Simulation summary

| Crystal | Symmetry | Theory | Remark | Directionally averaged hole effective mass (harmonic mean) [m_e] |
|---|---|---|---|---|
| antifluorite sodium selenide | Fm3̄m | vdW-DF | doubtful | 0.848 |